DFT results

| formula | space group | theory | result |
|---|---|---|---|
| Sr4Hf2ZrTiO12 | #83 | PBEsol | density 6.579 g/cm³; mean nearest-neighbor separation 2.131 Å; lattice parameter a 5.661 Å; lattice parameter c 8.178 Å; mean separation ⟨d⟩ between titanium and its 6 closest neighbors 1.976 Å; mean separation ⟨d⟩ between zirconium and its 6 closest neighbors 2.076 Å |
| intermetallic LiMgAg2 | #123 | PBE | density 5.869 g/cm³; mean nearest-neighbor separation 2.835 Å; mean separation ⟨d⟩ between magnesium and its 8 closest neighbors 2.835 Å; mean separation ⟨d⟩ between lithium and its 8 closest neighbors 2.835 Å |